Computed values

Crystal; Symmetry; Functional; Energy of formation [eV per atom]
Li2AlRhO4 (lithium aluminum rhodium oxide); No. 12; DFT (r2SCAN); -2.19
UPuO5 (uranium plutonium oxide); No. 15; r2SCAN+U; -3.27
CrSbS4; C2/m; r2SCAN+rVV10; -0.57
Ba3Au2Ga2; Immm; DFT (r2SCAN); -0.64
Ti2NbZn intermetallic; No. 123; DFT (r2SCAN); -0.11
AgRuVO6; C2/c; DFT (r2SCAN); -1.37
Mg3RhPt2 intermetallic; No. 164; DFT (r2SCAN); -0.80
Cu3(SeO3)2F2; No. 12; r2SCAN+U+rVV10; -1.05